ScIn2AlN4 (R-3m) (at 8 GPa) was studied in DFT-r2SCAN, where its volumetric change equals -3.472 %. Within DFT-r2SCAN, AlB2N3 (P63mc) (at 4 GPa) is found to have a volumetric change of -1.321 %. W2GaC (P63/mmc) (at 1.5 GPa) was studied in DFT-r2SCAN, where its volumetric change equals -0.654 %. Ga2AlN3 (I-4m2) (at 5 GPa) was studied in DFT-r2SCAN, where its volumetric change equals -2.323 %. LuHAt2 (P63/mmc) (at 4 GPa) was studied in HSE06+D3, where its volumetric change equals -12.33 %. Within DFT-PBEsol, Ga (Cmcm) (at 6 GPa) is found to have a volumetric change of -7.684 %. Within DFT-r2SCAN, TaRhCoZn (I-4m2) (at 5 GPa) is found to have a volumetric change of -2.053 %. Within DFT-r2SCAN, ordered Hf0.75Ti0.25P (P3m1) (at 5 GPa) is found to have a volumetric change of -3.127 %. Within DFT-r2SCAN, ordered Mg0.5Cd0.5Te (P-4m2) (at 0.5 GPa) is found to have a volumetric change of -1.221 %. ordered SnSi1.5Ge0.5C2 (R3m) (at 4.5 GPa) was studied in DFT-r2SCAN, where its volumetric change equals -2.923 %. Within DFT-r2SCAN, MoN (P63/mmc) (at 3 GPa) is found to have a volumetric change of -0.795 %. Within r²SCAN+D3(BJ), ordered Ti2Sn0.5Ge0.5AsTe2 (I-42m) (at 6 GPa) is found to have a volumetric change of -5.451 %. Within r²SCAN+D3(BJ), CdPbSeTe (P3m1) (at 1.5 GPa) is found to have a volumetric change of -4.992 %. Within r²SCAN+D3(BJ), CdI2-type SiS2 (at 1.5 GPa) is found to have a volumetric change of -3.864 %. chalcopyrite ZnSiN2 (at 10 GPa) was studied in DFT-r2SCAN, where its volumetric change equals -4.097 %. ScCu2GaO4 (P-3m1) (at 8 GPa) was studied in DFT-r2SCAN, where its volumetric change equals -4.761 %. Within DFT-r2SCAN, CaSnF6 (P312) (at 16 GPa) is found to have a volumetric change of -21.58 %. Within DFT-r2SCAN, BaLuO6Br (P312) (at 9 GPa) is found to have a volumetric change of -9.179 %. Within DFT-r2SCAN, ordered In0.25Ga0.25Al0.5N (R-3m) (at 5 GPa) is found to have a volumetric change of -1.959 %. Within DFT-r2SCAN, Sc2PBi (P63/mmc) (at 0.5 GPa) is found to have a volumetric change of -0.622 %. SnGe4C (I-4m2) (at 3 GPa) was studied in DFT-r2SCAN, where its volumetric change equals -3.442 %. Within DFT-r2SCAN, wurtsalt ZnZrN2 (P3m1) (at 5 GPa) is found to have a volumetric change of -2.410 %. Within DFT-r2SCAN, IrNiCu (I4mm) (at 5 GPa) is found to have a volumetric change of -2.026 %. Within HSE06+D3, CO2 (P42/mnm) (at 2 GPa) (remark: doubtful: two programs disagree under rVV10) is found to have a volumetric change of -14.84 %.